HSE06 run on O vacancy with 2 of its neighboring O swapped for 2 N, near the a-HfO2/a-In2O3 interface, 0.6 Å into the amorphous In2O3 from interface 1 (remark: one site in one model; this method missed its lab check) finished: one third of the trace of the 14N hyperfine tensor A, atom with the most spin, charge state +1 = 31.3 MHz
HSE06 run on vacant O site with NH introduced, located close to where amorphous SiO2 meets amorphous InGaZnO4 in model 2, 0.5 Å into the amorphous InGaZnO4 from interface 1 (remark: one site in one model; the passivant doesn't stay bonded at the defect; this method missed its lab check) finished: one third of the trace of the 14N hyperfine tensor A, atom with the most spin, charge state +3 = 29.5 MHz
HSE06 run on Ga3≡N• dangling bond near the Al2O3/Al0.25Ga0.75N(0001) interface, 1.2 Å into the Al0.25Ga0.75N from interface 2, the N face, (000-1), of Al0.25Ga0.75N against Al2O3 (remark: one site in one model; this method missed its lab check) finished: one third of the trace of the 14N hyperfine tensor A, atom with the most spin, charge state 0 = 33.1 MHz
HSE06 run on Ga vacancy near the interface of Al2O3 on GaN(0001), 0.8 Å into the GaN from interface 1, the Ga face, (0001), of GaN against Al2O3, at a site bonded to 3 N + 1 O (remark: one site in one model; the defect moves or rebonds away from this site; this method missed its lab check) finished: one third of the trace of the 14N hyperfine tensor A, atom with the most spin, charge state +4 = 35.8 MHz